compound & symmetry & method & result \\
\hline
Rb3KCu2P2 & Pm & r2SCAN+rVV10 & electron effective mass for density of states calculations 0.47 m₀; conduction-band effective DOS at 300 K 8.1e+18 cm^-3; energy separation to the next conduction band 0.36 eV; hole effective mass m$_h$* 3.3 m₀; hole DOS mass m$_{dh}$ 2.9 m₀; 300 K effective density of valence-band states N$_V$ 1.3e+20 cm^-3 \\
Np$_3$PN$_6$ & No. 36 & r²SCAN & b-axis hole effective mass 5.7 m₀; hole effective mass along c 5.8 m₀; hole effective mass along [100] 7.0 m₀ \\
AgCrZrS$_4$ & No. 8 & r²SCAN & E_above_hull 32 meV/atom; cohesive energy per atom 4.57 eV per atom; D$_{calc}$ 4.42 g/cm3 \\
Ca2AgSn5 & I-42m & r²SCAN & average Bader volume of Ca 14.6 Å³; average Bader volume of Ag 24.9 Å³; average Bader volume of Sn 31.0 Å³ \\
SrCrAtO$_6$ & No. 149 & HSE06 & theoretical direct gap E$_g$^dir 1.35 eV; theoretical band gap in the presence of spin-orbit coupling 1.30 eV \\
In$_2$TiF$_8$ & No. 12 & r2SCAN+U+rVV10 & CBM effective mass 0.87 m₀ \\
Ag$_3$NbSe$_4$ & No. 215 & r2SCAN+rVV10 & Pugh's ratio B/G 2.40; longitudinal sound velocity v$_L$ 2.69 km/s; transverse elastic wave velocity v$_t$ 1.39 km/s; mean sound speed 1.56 km/s; Debye temperature T$_D$ 151 K; amorphous limit of the lattice thermal conductivity 0.32 W m-1 K-1 \\
Na$_3$AcS$_3$ & No. 148 & r2SCAN+rVV10 & Na-site V$_{zz}$ -0.70 ×10²¹ V/m²; asymmetry parameter of the electric field gradient at Na 0.34; absolute value of the nuclear quadrupole coupling constant of sodium 1.76 MHz; highest nuclear quadrupole resonance frequency of sodium 0.897 MHz; Ac-site V$_{zz}$ -0.168 ×10²¹ V/m²; asymmetry parameter of the electric field gradient at Ac 0.00 \\
BaSn$_5$ & No. 71 & r²SCAN & imaginary part of the dielectric constant due to interband transitions at 3 eV 8.5; imaginary part of the dielectric constant due to interband transitions at 5 eV 5.3 \\
Ca$_4$Cu$_3$Zn$_2$P$_5$ & No. 194 & r²SCAN & CBM effective mass 0.87 m₀ \\
La$_6$CoZn$_2$ & No. 189 & r²SCAN & L* 86; a* coordinate in CIELAB color space 0.00; CIELAB b* (+ yellow, − blue) 3; CIELAB chroma C* 3 \\
Ag$_2$ZnScF$_7$ & No. 44 & r²SCAN & Zn-site V$_{zz}$ -2.93 ×10²¹ V/m²; asymmetry parameter of the electric field gradient at Zn 0.13; absolute value of the nuclear quadrupole coupling constant of zinc 8.65 MHz; highest nuclear quadrupole resonance frequency of zinc 2.58 MHz; Sc-site V$_{zz}$ 2.56 ×10²¹ V/m²; asymmetry parameter of the electric field gradient at Sc 0.48 \\
SrAu3Sn2 & C2/m & r²SCAN & imaginary part of the dielectric constant due to interband transitions at 0.5 eV 60; imaginary part of the dielectric constant due to interband transitions at 0.75 eV 50; imaginary part of the dielectric constant due to interband transitions at 1 eV 41; imaginary part of the dielectric constant due to interband transitions at 1.25 eV 32; imaginary part of the dielectric constant due to interband transitions at 1.5 eV 31; imaginary part of the dielectric constant due to interband transitions at 2 eV 21 \\
Ti2TaNi2Al5 & P4/mbm & r²SCAN & wavelength of the reflectance dip 420 nm; reflectivity at the bottom of the spectral dip 41 % \\
NaTl3Cu4Te2O12 & C2/m & r²SCAN & b-axis hole effective mass 8.2 m₀; effective hole mass along a direction tilted 17° from the c axis 24 m₀; effective hole mass along a direction tilted 17° from the normal to the b–c plane 35 m₀ \\
Zr$_2$Ir$_5$Sn & No. 55 & r²SCAN & wavelength of the reflectance dip 690 nm; reflectivity at the bottom of the spectral dip 53 % \\
Na$_2$MnNpCl$_8$ & No. 10 & r2SCAN+U & absolute value of the nuclear quadrupole coupling constant of manganese 64.6 MHz; highest nuclear quadrupole resonance frequency of manganese 19.2 MHz \\
Li$_3$Mg$_2$NbO$_6$ & No. 70 & r2SCAN + SOC & band gap E$_g$ including spin-orbit coupling (r2SCAN) 4.18 eV \\
Ca$_5$Pt$_3$ & No. 193 & r²SCAN & DOS at the Fermi level (SOC included) 0.29 per eV per atom; atomization energy per atom with SOC 4.04 eV per atom \\
NiBSe3 & C2/m & r2SCAN+rVV10 shifted to the HSE06 gap & n (E ∥ b, λ = 589 nm) 3.70; refractive index at 589 nm normal to the bc plane 3.94; c-axis refractive index at 589 nm 4.19 \\
Fr2RbAt3 & P-3m1 & r2SCAN+rVV10 & E$_{form}$ -1.50 eV per atom \\
Y$_{10}$PtIn$_3$ & No. 194 & r²SCAN & partial DOS of Y 4d states at E$_F$ per eV and Y atom 0.70; partial DOS of Pt 5d states at E$_F$ per eV and Pt atom 0.087; partial DOS of In 5s states at E$_F$ per eV and In atom 0.014; partial DOS of In 5p states at E$_F$ per eV and In atom 0.31 \\
Fe(C$_3$H$_6$O)$_2$(SCN)$_2$ & No. 2 & r2SCAN+rVV10 & CBM effective mass 2.60 m₀ \\
Ca$_4$IrSn$_8$ & No. 25 & r²SCAN & absorption cross section per unit volume of a small sphere in water from 400 to 700 nm 21 μm²/μm³; absorption cross section per unit volume of a small sphere in water from 700 to 1350 nm 4.1 μm²/μm³ \\
B2 VTc & - & r²SCAN & Re ε$_r$ at 633 nm wavelength 11; ε$_2$ at 633 nm 29 \\
BiSbSeBr & R-3m & r2SCAN+rVV10 & absolute value of the nuclear quadrupole coupling constant of bromine 57.5 MHz; highest nuclear quadrupole resonance frequency of bromine 28.8 MHz \\
Pd$_2$TiGe & No. 139 & r²SCAN & Pd-site V$_{zz}$ 2.91 ×10²¹ V/m²; asymmetry parameter of the electric field gradient at Pd 0.00; absolute value of the nuclear quadrupole coupling constant of palladium 46.5 MHz; highest nuclear quadrupole resonance frequency of palladium 13.9 MHz; Ti-site V$_{zz}$ 3.33 ×10²¹ V/m²; asymmetry parameter of the electric field gradient at Ti 0.00 \\
ZrCuGe & I4/mmm & r²SCAN & closest Cu–Ge contact distance 2.55 Å; closest Zr–Ge contact distance 2.75 Å \\
HfFe$_2$Si$_2$ & No. 57 & r2SCAN + SOC & magnetic anisotropy energy density 0.58 MJ/m³; magnetic anisotropy ΔE 0.12 meV per magnetic atom \\
Ba$_2$CaPd$_4$Bi$_3$ & No. 115 & r2SCAN+rVV10 & L* 69; a* coordinate in CIELAB color space 9; CIELAB b* (+ yellow, − blue) -1; CIELAB chroma C* 9 \\
TiFe$_6$Ga & No. 65 & r²SCAN & imaginary part of the dielectric constant due to interband transitions at 3 eV 19; imaginary part of the dielectric constant due to interband transitions at 5 eV 7.2 \\
Sr$_2$Pd$_2$Cu & No. 15 & r²SCAN & Sr-site V$_{zz}$ 6.05 ×10²¹ V/m²; asymmetry parameter of the electric field gradient at Sr 0.60; absolute value of the nuclear quadrupole coupling constant of strontium 44.6 MHz; highest nuclear quadrupole resonance frequency of strontium 7.22 MHz; Pd-site V$_{zz}$ 12.3 ×10²¹ V/m²; asymmetry parameter of the electric field gradient at Pd 0.92 \\